amorphous In-Ga oxide (In:Ga = 1:2), O atom (neighbours Ga at 1.80 Å (which has 4 O), Ga at 1.92 Å (4 O), In at 2.22 Å (6 O); 3.12 Å from the defect) at an O vacancy (charge 0; the missing O was bonded to 3 Ga; nearest metals Ga at 1.5 Å, Ga at 1.6 Å, Ga at 2.6 Å, In at 3.1 Å and Ga at 3.4 Å) by HSE06 on r2SCAN geometries (remark: such values missed their lab check; a learned potential made the glass) → ¹⁷O C_Q -4.64 MHz, quadrupolar asymmetry parameter η_Q 0.80
amorphous Ga-Zn oxide (Ga:Zn = 2:1), O atom (bonded to 2 Ga at 1.79 to 1.83 Å), defect-free, quenched sample 3 by HSE06 on r2SCAN geometries (remark: such values missed their lab check; a learned potential made the glass) → ¹⁷O C_Q -5.80 MHz
amorphous In-Ga-Zn oxide (In:Ga:Zn = 5:1:6), O atom (bonded to 1 In, 1 Ga and 2 Zn; 3.44 Å from the defect) at an O vacancy holding two H (charge 0; as two H on metals; the missing O was bonded to 4 Zn; nearest metals Zn at 1.9 Å, Zn at 1.9 Å, Zn at 1.9 Å, Zn at 2.2 Å and Ga at 3.5 Å) by LAK on r2SCAN geometries (remark: such values missed their lab check; a learned potential made the glass) → ¹⁷O C_Q -1.27 MHz
Ga2O3 in the amorphous state, O atom (bonded to 3 Ga at 1.80 to 1.96 Å), defect-free, quenched sample 6 by HSE06 on r2SCAN geometries (remark: such values missed their lab check; a learned potential made the glass) → ¹⁷O C_Q 5.00 MHz
amorphous In-Zn oxide (In:Zn = 2:1), O atom (bonded to 3 In and 1 Zn; 3.05 Å from the defect) at interstitial H (charge -1; as a hydroxyl; nearest metals In at 2.4 Å, In at 2.5 Å, In at 2.6 Å, Zn at 2.6 Å and In at 2.9 Å) by HSE06 on r2SCAN geometries (remark: such values missed their lab check; a learned potential made the glass; the structure isn't a minimum in HSE06; it may ionize in a larger cell; metals trap two of the electrons, and in HSE06 such forms are almost never as stable as charge +1; includes a lasting rearrangement of the glass) → ¹⁷O C_Q 2.85 MHz
amorphous oxide of In and Ga in the atomic ratio 1:5, O atom (bonded to 3 Ga at 1.87 to 1.89 Å), defect-free, quenched sample 3 by HSE06 on r2SCAN geometries (remark: such values missed their lab check; a learned potential made the glass) → ¹⁷O C_Q 6.30 MHz
amorphous oxide of In and Ga in the atomic ratio 2:1, O atom (bonded to 3 In and 1 Ga; 3.07 Å from the defect) at interstitial H (charge -1; as H on metal; nearest metals Ga at 1.8 Å, In at 1.9 Å, Ga at 2.5 Å, Ga at 2.9 Å and Ga at 3.1 Å) by HSE06 on r2SCAN geometries (remark: such values missed their lab check; a learned potential made the glass; usually not the lowest form at this charge) → ¹⁷O C_Q 4.52 MHz
a-In–Ga–Zn–O with cation ratio In:Ga:Zn = 1:4:1, O atom (bonded to 2 Ga and 1 Zn; 3.54 Å from the defect) at interstitial H (charge -1; as H on metal; nearest metals In at 1.9 Å, Ga at 1.9 Å, Zn at 2.6 Å, Ga at 2.8 Å and Zn at 3.1 Å) by r2SCAN (remark: such values missed their lab check; a learned potential made the glass; usually not the lowest form at this charge; includes a lasting rearrangement of the glass) → ¹⁷O C_Q 3.67 MHz, quadrupolar asymmetry parameter η_Q 0.70
amorphous In-Ga-Zn oxide (In:Ga:Zn = 10:1:1), O atom (bonded to 3 In and 1 Zn; 3.51 Å from the defect) at interstitial H (charge +1; as a hydroxyl; nearest metals Zn at 2.5 Å, In at 2.8 Å, In at 2.9 Å, In at 3.0 Å and In at 3.0 Å) by HSE06 on r2SCAN geometries (remark: such values missed their lab check; a learned potential made the glass; the structure isn't a minimum in HSE06; includes a lasting rearrangement of the glass) → ¹⁷O C_Q 3.55 MHz
amorphous oxide of In and Zn in the atomic ratio 1:2, O atom (bonded to 3 In and 1 Zn at 1.99 to 2.40 Å), defect-free, quenched sample 5 by r2SCAN (remark: such values missed their lab check; a learned potential made the glass) → ¹⁷O C_Q -1.92 MHz, quadrupolar asymmetry parameter η_Q 0.45
a-In–Ga–Zn–O with cation ratio In:Ga:Zn = 2:3:1, O atom (bonded to 2 In, 1 Ga and 1 Zn; 3.67 Å from the defect) at interstitial H (charge -1; as a hydroxyl; nearest metals Ga at 2.3 Å, Zn at 2.5 Å, In at 2.6 Å, Ga at 3.1 Å and In at 3.1 Å) by LAK on r2SCAN geometries (remark: such values missed their lab check; a learned potential made the glass; metals trap two of the electrons, and in HSE06 such forms are almost never as stable as charge +1; includes a lasting rearrangement of the glass) → ¹⁷O C_Q 2.39 MHz
a-In–Ga–Zn–O with cation ratio In:Ga:Zn = 2:1:1, O atom (bonded to 3 In and 1 Ga at 1.98 to 2.32 Å), defect-free, quenched sample 8 by HSE06 on r2SCAN geometries (remark: such values missed their lab check; a learned potential made the glass) → ¹⁷O C_Q 2.19 MHz
InGaZnO4 in the amorphous state, O atom (bonded to 2 In and 2 Ga; to 2 In and 1 Ga without the defect; 2.93 Å from the defect) at an O vacancy with one H 2.6 Å away (charge -1; as H on metal; the missing O was bonded to 1 In, 1 Ga and 1 Zn; the metals nearest to the vacant site are In at 1.5 Å, Ga at 1.6 Å, Ga at 2.6 Å, Ga at 3.5 Å and Ga at 3.6 Å) by r2SCAN (remark: such values missed their lab check; a learned potential made the glass; the structure isn't a minimum in HSE06; metals trap two of the electrons, and in HSE06 such forms are almost never as stable as charge +1) → ¹⁷O C_Q 3.22 MHz, quadrupolar asymmetry parameter η_Q 0.09
amorphous oxide of Ga and Zn in the atomic ratio 1:2, O atom (bonded to 3 Zn; 3.43 Å from the defect) at an O vacancy (charge 0; the missing O was bonded to 1 Ga and 3 Zn; nearest metals Zn at 1.5 Å, Ga at 1.7 Å, Zn at 2.2 Å, Zn at 2.2 Å and Zn at 3.3 Å) by LAK on r2SCAN geometries (remark: such values missed their lab check; a learned potential made the glass) → ¹⁷O C_Q 4.94 MHz
a-In–Ga–Zn–O with cation ratio In:Ga:Zn = 2:1:3, O atom (bonded to 1 In and 2 Zn at 1.91 to 2.11 Å), defect-free, quenched sample 7 by HSE06 on r2SCAN geometries (remark: such values missed their lab check; a learned potential made the glass) → ¹⁷O C_Q 4.94 MHz
a-In–Ga–Zn–O with cation ratio In:Ga:Zn = 1:2:1, O atom (bonded to 1 In, 2 Ga and 1 Zn; 3.03 Å from the defect) at interstitial H (charge +1; as a hydroxyl; nearest metals Zn at 2.4 Å, Ga at 2.4 Å, In at 2.6 Å, In at 2.6 Å and In at 2.7 Å) by HSE06 on r2SCAN geometries (remark: such values missed their lab check; a learned potential made the glass) → ¹⁷O C_Q -2.84 MHz